DFT results

formula	space group	system	functional	electron work function [eV]
AuHf2	I4/mmm, no. 139	(1 1 0) surface, 11.3 Å thick film	DFT-PBE	3.86